## Cd3Sn2TeI4Br4 (space group P3m1)
r²SCAN+rVV10 results
volume: 34.0 Å³/atom

## Ca4MgNi (space group F-43m), (111) facet, nonmagnetic calculation
DFT (r2SCAN) results
surface energy: 0.60 J/m2

## AgMnF6 (space group P-1)
hybrid DFT (HSE06) results
remark: the magnetic order is undecided
largest atomic moment: 2.46 μB
magnetisation: 0.21 T
lead of parallel spins over the best other order: -3 meV per magnetic atom

## BiPd2Te3 (space group Cm)
vdW-DF-cx results
volume: 24.7 Å³/atom